At the PET-MAD-S 1.6 (machine-learned potential) level, In₂S₂Te [No. 139] shows a heat of formation of -0.18 eV atom⁻¹.

At the revPBE level, ZrSi₃O₈ [No. 156] (remark: doubtful: it includes the strain energy of another functional's geometry) shows a heat of formation of -2.72 eV atom⁻¹.

At the DFT-PBE level, SiPb [No. 186] shows an atomic volume of 31.0 Å³ per atom.

According to rev-vdW-DF2, a sheet of Bi has an E_vac − E_VBM of 4.29 eV.

According to DFT (LDA), GaAl2P2As [P3m1] has a hole effective mass m_h* harmonically averaged over directions of 0.214 m₀.

At the rev-vdW-DF2 level, PbSn₄Se₅ (lead tin selenide) [No. 139] shows a calculated band gap E_g of 0.00 eV.

At the PET-MAD-S 1.6 (machine-learned potential) level, Ti₃NiSi₄ (titanium nickel silicide) [No. 6] (biaxially strained by +2.25% in the (001) plane, cell otherwise fixed) shows a total energy per atom referenced to zero strain of 14.93 meV/atom and an average in-plane stress (σ_xx + σ_yy)/2 (tensile > 0) of 7.091 GPa.

At the DFT-PBE level, Sc₂In₂AlN₅ (scandium indium aluminum nitride) [No. 44] shows a maximum first-shell In–neighbour separation r_max of 2.370 Å.

According to DFT-PBE, ordered W₀.₅Mo₀.₅C [No. 25] ([100]–[010] shear strain: +3.38%) has a density of electronic states g(E) within roughly 0.2 eV on either side of the Fermi level of 0.189 states/eV per atom and an average Fermi velocity of 5.042 10⁵ m/s.

According to DFT-PBEsol, InAlO3 [R3c] has an a of 5.150 Å, a cell length c of 13.34 Å, a calculated density of 6.172 g/cm³, a nearest-neighbor distance averaged over all atoms of 1.935 Å, a minimum distance from O to its nearest neighbors of 1.893 Å and a maximum first-shell O–neighbour separation r_max of 2.285 Å.

At the r²SCAN+rVV10 level, CdCuO2 [P4/mmm] shows an average Fermi velocity of 6.374 10⁵ m/s.

At the rev-vdW-DF2 level, SnGeSb₂Te₅ [No. 160] (-3.6% isotropic strain within the (0001) plane) shows a total energy per atom referenced to zero strain of 18.29 meV/atom and an average in-plane stress (σ_xx + σ_yy)/2 (tensile > 0) of -2.460 GPa.

At the WC level, ordered CdSe₀.₅Te₀.₅ [No. 156] (fixed Hg₂SeTe cell) (remark: doubtful: the gap is so narrow that the bands may be crossed or inverted) shows a calculated minimum direct energy gap of 0.110 eV.

According to DFT (LDA), In₂GaSb₂Bi [No. 44] (-4.5% uniaxial deformation along [001]) has an axial stress under uniaxial loading (tensile positive) of -1.558 GPa.

According to DFT-PBEsol, corundum vanadium sesquioxide ([0001]–[11̄00] shear strain: +1.5%) (remark: doubtful) has a density of electronic states g(E) within roughly 0.2 eV on either side of the Fermi level of 0.308 states/eV per atom and a spin polarization near E_F of 19.59 %.

At the DFT (LDA) level, CuAu-type LiBi shows an atomic volume of 22.4 Å³ per atom.